First-principles data

An interstitial Co atom in 4H-silicon carbide in P6₃mc (lowest-energy configuration for each charge state) was studied in HSE06 (remark: not checked against measurements), where its Fermi level above E_V at which the stable charge state changes between +1 and -1, for a hydrostatic volume change of -1.5% equals 2.007 eV, its Fermi level above E_V at which the stable charge state changes between +1 and -1, for a hydrostatic volume change of +1.5% equals 2.012 eV, its thermodynamic transition level ε(+1/-1) relative to the valence band maximum under -2% biaxial strain in the (001) plane equals 1.867 eV, its thermodynamic transition level ε(+1/-1) relative to the valence band maximum under +2% biaxial strain in the (001) plane equals 1.958 eV, its (+1/-1) charge transition level above the VBM at -1% strain under uniaxial stress along [100] equals 1.930 eV and its (+1/-1) charge transition level above the VBM at +1% strain under uniaxial stress along [100] equals 1.982 eV. A W-for-Hf substitution neighboring an O vacancy defect in monoclinic hafnium oxide (lowest-energy configuration for each charge state) was studied in HSE06 (remark: the supercell may bias an open shell's anisotropy; its two charges lie on unlike sites or axes; not checked against measurements), where its Fermi level above E_V at which the stable charge state changes between 0 and -1, for a hydrostatic volume change of -1.5% equals 4.729 eV, its Fermi level above E_V at which the stable charge state changes between 0 and -1, for a hydrostatic volume change of +1.5% equals 4.578 eV, its thermodynamic transition level ε(0/-1) relative to the valence band maximum under -2% biaxial strain in the (001) plane equals 4.838 eV, its thermodynamic transition level ε(0/-1) relative to the valence band maximum under +2% biaxial strain in the (001) plane equals 4.546 eV, its (0/-1) charge transition level above the VBM at -1% strain under uniaxial stress along [100] equals 4.720 eV and its (0/-1) charge transition level above the VBM at +1% strain under uniaxial stress along [100] equals 4.571 eV. Rh at a substitutional site in diamond cubic silicon in Fd-3m (lowest-energy configuration for each charge state) was studied in HSE06, where its Fermi level above E_V at which the stable charge state changes between +1 and 0, for a hydrostatic volume change of -1.5% equals 0.580 eV, its Fermi level above E_V at which the stable charge state changes between +1 and 0, for a hydrostatic volume change of +1.5% equals 0.591 eV, its thermodynamic transition level +1/0 above the valence band edge for -2% biaxial strain on (001), in the most stable defect orientation equals 0.374 eV, its thermodynamic transition level +1/0 above the valence band edge for +2% biaxial strain on (001), in the most stable defect orientation equals 0.350 eV, its thermodynamic transition level (+1/0) relative to the valence band maximum, uniaxial stress along [110] giving -1% strain, energetically preferred orientation equals 0.482 eV and its thermodynamic transition level (+1/0) relative to the valence band maximum, uniaxial stress along [110] giving +1% strain, energetically preferred orientation equals 0.484 eV.